First-principles data

## SbO2F (space group C2/c), at 600 K
DFT-r2SCAN results
median free path (heat carriers): 21 nm
median speed (heat carriers): 4.2 km/s
median lifetime (heat carriers): 4.9 ps

## SrMnGe (space group P4/nmm), at 600 K
r2SCAN+rVV10 results
median free path (heat carriers): 11 nm
median speed (heat carriers): 2.2 km/s
median lifetime (heat carriers): 4.7 ps

## spinel LiFeCr$_4$O$_8$, at 300 K
r2SCAN+U results
median free path (heat carriers): 230 nm
median speed (heat carriers): 4.0 km/s
median lifetime (heat carriers): 44 ps

## BaDyCuTe3 (space group Cmcm), at 300 K
r2SCAN+rVV10 results
median free path (heat carriers): 19 nm
median speed (heat carriers): 1.6 km/s
median lifetime (heat carriers): 12 ps

## Ga$_2$Si$_2$O$_7$ (space group P2$_1$/c), at 600 K
DFT-r2SCAN results
median free path (heat carriers): 33 nm
median speed (heat carriers): 3.7 km/s
median lifetime (heat carriers): 8.2 ps

## LiInMo3O8 (space group P3m1), at 300 K
r2SCAN+U results
median free path (heat carriers): 71 nm
median speed (heat carriers): 3.7 km/s
median lifetime (heat carriers): 17 ps

## Sr$_5$Ga$_2$N$_4$ (space group Cmce), at 300 K
DFT-r2SCAN results
median free path (heat carriers): 36 nm
median speed (heat carriers): 2.4 km/s
median lifetime (heat carriers): 13 ps

## gudmundite (FeSbS), at 300 K
DFT-r2SCAN results
median free path (heat carriers): 120 nm
median speed (heat carriers): 3.5 km/s
median lifetime (heat carriers): 32 ps

## high-temperature monoclinic BiPO$_4$, at 600 K
DFT-r2SCAN results
median free path (heat carriers): 6.4 nm
median speed (heat carriers): 2.3 km/s
median lifetime (heat carriers): 2.9 ps

## HfRuIrAl (space group F-43m), at 600 K
DFT-r2SCAN results
median free path (heat carriers): 39 nm
median speed (heat carriers): 2.7 km/s
median lifetime (heat carriers): 13 ps

## Y$_4$TiSi$_2$O$_9$F$_6$ (space group Cmcm), at 600 K
DFT-r2SCAN results
median free path (heat carriers): 16 nm
median speed (heat carriers): 3.1 km/s
median lifetime (heat carriers): 3.9 ps

## W$_2$Se$_3$S (space group P-6m2), at 600 K
r2SCAN+rVV10 results
median free path (heat carriers): 100 nm
median speed (heat carriers): 2.6 km/s
median lifetime (heat carriers): 29 ps

## BaCuCrSe$_3$ (space group P2$_1$/m), at 600 K
DFT-r2SCAN results
median free path (heat carriers): 16 nm
median speed (heat carriers): 2.2 km/s
median lifetime (heat carriers): 7.5 ps

## AuCrS2 (space group R-3m), at 600 K
DFT-r2SCAN results
median free path (heat carriers): 29 nm
median speed (heat carriers): 3.0 km/s
median lifetime (heat carriers): 11 ps

## Sc2VMoO6 (space group R3), at 600 K
r2SCAN+U results
median free path (heat carriers): 24 nm
median speed (heat carriers): 3.8 km/s
median lifetime (heat carriers): 5.1 ps

## Ca$_2$PtO$_4$ (space group Cmmm), at 600 K
DFT-r2SCAN results
median free path (heat carriers): 22 nm
median speed (heat carriers): 3.2 km/s
median lifetime (heat carriers): 7.0 ps